Task: estimate the DFT-r2SCAN result for a (211)-oriented surface of Ta₄GeB [P4/nbm].
Answer: surface energy 2.7 J/m²

Q: What does DFT-r2SCAN give for a (101)-oriented surface of GaCa₂PN₄ [I4̄] (remark: may be polar)?
A: The surface energy is 1.5 J/m².

Q: What does DFT-r2SCAN give for a (001)-oriented surface of Co₂ZrSi₂ [I4/mmm] (without spin polarization)?
A: The surface energy is 2.2 J/m².

Q: What does DFT-r2SCAN give for a (210)-oriented surface of Al₃TaZr₄ [I4/mcm]?
A: The surface energy is 1.9 J/m².

Task: estimate the DFT-r2SCAN result for a (120)-oriented surface of IrLa₂O₆ [P2₁2₁2₁].
Answer: surface energy 0.9 J/m²

Q: What does DFT-r2SCAN give for a (202̄1)-oriented surface of Ru₂ZrBa₃O₉ [P6₃/mmc]?
A: The surface energy is 1.3 J/m².

Task: estimate the DFT-r2SCAN result for a (0001)-oriented surface of Ni₁₂Y₂P₇ [P6̄] (without spin polarization).
Answer: surface energy 1.6 J/m²

Task: estimate the DFT-r2SCAN result for the (001) surface of Cu5Au4Al [P-1].
Answer: surface energy 1.2 J/m²

Task: estimate the DFT-r2SCAN result for a (213̄0)-oriented surface of Zn₇MgO₈ [P3m1].
Answer: surface energy 1.2 J/m²

Task: estimate the DFT-r2SCAN result for a (101)-oriented surface of TiGe₁₁N₁₆ [Pm].
Answer: surface energy 2.1 J/m²

Q: What does DFT-r2SCAN give for the (001) surface of Sc5Sb4S [I4/mmm]?
A: The surface energy is 0.5 J/m².

Task: estimate the r²SCAN+rVV10 result for the (331) surface of Sc4ZrO [C2/c].
Answer: surface energy 1.6 J/m²

Q: What does DFT-r2SCAN give for a (001)-oriented surface of GdCsSiS₄ [P2₁2₁2₁]?
A: The surface energy is 0.2 J/m².

Task: estimate the DFT-r2SCAN result for a (303̄2)-oriented surface of AlCaNaF₆ [P321].
Answer: surface energy 0.7 J/m²

Task: estimate the DFT-r2SCAN result for a (110)-oriented surface of BiPd₄₀Mg₈Sb₇ [I4/mmm].
Answer: surface energy 1.4 J/m²

Task: estimate the DFT-PBEsol result for a (0001)-oriented surface of Cr₅Si [P3̄m1] (without spin polarization).
Answer: surface energy 3.2 J/m²

Task: estimate the DFT-r2SCAN result for a (111)-oriented surface of GaAu₂ [Cmc2₁].
Answer: surface energy 0.7 J/m²

Q: What does DFT-r2SCAN give for the (11-21) surface of Ti6CO2 [P-31m]?
A: The surface energy is 1.9 J/m².

Q: What does DFT-r2SCAN give for a (310)-oriented surface of CdSc₂Ge₂ [P4/mbm]?
A: The surface energy is 1.1 J/m².

Q: What does DFT-r2SCAN give for a (103)-oriented surface of ZrHf₄C₄ [P1̄]?
A: The surface energy is 1.9 J/m².

Q: What does DFT-r2SCAN give for the (150) surface of InAl2N3 [Cmc21]?
A: The surface energy is 2.0 J/m².

Task: estimate the DFT-r2SCAN result for a (100)-oriented surface of BiSn₈Be₈As₁₂P₃ [C2] (remark: may be polar).
Answer: surface energy 0.9 J/m²

Task: estimate the DFT-r2SCAN result for a (211)-oriented surface of GaInMgO₄ [Imma].
Answer: surface energy 1.5 J/m²

Q: What does DFT-r2SCAN give for a (001)-oriented surface of Al₈IrY₂ [P4/mmm]?
A: The surface energy is 1.3 J/m².

Task: estimate the r²SCAN+rVV10 result for a (201̄)-oriented surface of Pb₂Tl₂Te₃ [C2/c].
Answer: surface energy 0.3 J/m²

Q: What does r²SCAN+rVV10 give for a (110)-oriented surface of petzite (AuAg₃Te₂) (remark: may be polar)?
A: The surface energy is 0.5 J/m².

Q: What does DFT-r2SCAN give for a (112)-oriented surface of gamma''-Ni₃Nb [I4/mmm] (without spin polarization)?
A: The surface energy is 2.4 J/m².

Task: estimate the DFT-r2SCAN result for the (21-31) surface of TiGe2 [P6222].
Answer: surface energy 1.4 J/m²

Task: estimate the DFT-PBEsol result for a (010)-oriented surface of YGe₂ [Cmmm].
Answer: surface energy 0.8 J/m²

Q: What does DFT-PBEsol give for a (102)-oriented surface of WZrSi [Pnma]?
A: The surface energy is 2.8 J/m².

Task: estimate the DFT-r2SCAN result for a (101̄3)-oriented surface of Al₂Ru₃Ge [P3̄m1].
Answer: surface energy 2.4 J/m²

Task: estimate the DFT-r2SCAN result for a (113)-oriented surface of Cu₁₃Ge₂ [P1̄].
Answer: surface energy 1.2 J/m²